InPo in R3m by r²SCAN+rVV10 => lightness in the CIE L*a*b* color space 71, a* (CIELAB colour) 0.00, b* -7, chroma C* 7
Nd3NbO7 in Pnma by r2SCAN => bulk modulus B0 128 GPa
Ba2BiAs2 in Cmmm by r²SCAN+rVV10 (remark: elastically unstable) => volumetric mass density 6.60 g/cm3
C6H10N2O2 in P-1 by r²SCAN+rVV10 => me* (DOS) 6.7 m₀, Nc at 300 K 4.4e+20 per cm³, energy separation to the next conduction band 0.12 eV, effective hole mass 3.2 m₀, density of states effective mass of holes 6.2 m₀, effective density of states in the valence band at 300 K 3.9e+20 per cm³
Sc2MgRh3 in P4/mmm by r2SCAN => R(450 nm) 36 %, R(550 nm) 50 %, R(633 nm) 59 %, R(650 nm) 60 %
Cs3HgCd2F9 in P-3m1 by r2SCAN => E_above_hull 0.0 meV per atom, cohesive energy Ec 3.39 eV per atom, volumetric mass density 6.00 g/cm3, formation energy with SOC -2.548 eV per atom
rutile ZnF2 in P42/mnm by r2SCAN => G-modulus 37.5 GPa, Young's modulus 102 GPa, Poisson's ratio 0.36, volumetric mass density 4.96 g/cm3, bulk modulus B 115 GPa, universal anisotropic index 2.0 [lab value: shear modulus 39.4 GPa, Poisson's ratio 0.341 (rutile, 298 K, Hill average of single-crystal constants, ultrasonic pulse), density 4.9 g/cm³ (tetragonal), bulk modulus 105.15 GPa (rutile, 296 K, adiabatic, Hill average from single-crystal elastic constants, ultrasonic pulse)]
Rh8Ir in I4/mmm by r2SCAN => imaginary dielectric function ε2 (interband only) at 0.5 eV 122, imaginary dielectric function ε2 (interband only) at 0.75 eV 71, imaginary dielectric function ε2 (interband only) at 1 eV 59, imaginary dielectric function ε2 (interband only) at 1.25 eV 53, imaginary dielectric function ε2 (interband only) at 1.5 eV 49, imaginary dielectric function ε2 (interband only) at 2 eV 32
BiCu2O4 in Fddd by r²SCAN+U => 6s-projected electron count per Bi site in the occupied bands 1.6, Bi 6s-band center vs. EF (occupied states) -9.00 eV, 6p-projected electron count per Bi site in the occupied bands 1.2, Bi 6p-band center vs. EF (occupied states) -4.78 eV, 3d-projected electron count per Cu site in the occupied bands 9.2, Cu 3d-band center vs. EF (occupied states) -3.93 eV
Na2RaSn in Pmmn by r2SCAN => ε′(633 nm) -0.17, imaginary part of the relative permittivity at 633 nm 18
CrNb3S6 in P6322 by r2SCAN => single-crystal elastic constant C11 213 GPa, single-crystal elastic constant C12 54.9 GPa, single-crystal elastic constant C13 38.5 GPa, single-crystal elastic constant C33 139 GPa, single-crystal elastic constant C44 69.4 GPa
Ca3Ir4Al7 in C2/m by r2SCAN => volume-specific absorption cross-section σ_abs/V of a small sphere in H₂O (400–700 nm) 18 μm²/μm³, volume-specific absorption cross-section σ_abs/V of a small sphere in H₂O (700–1350 nm) 5.0 μm²/μm³